LDA on r2SCAN+rVV10 geometries gives a freestanding (110)-oriented rutile TiO2 (P42/mnm) film 4 cation layers thick (2×1 cell, with 2 × (O replaced by 2 F) on each face per 38 Å² cell) (remark: not checked against measurements; these methods wrongly put other TiO2 phases below rutile) an energy relative to the bulk rutile (P42/mnm) phase and free HF and H2O at 0 K of -129.3 meV per cation.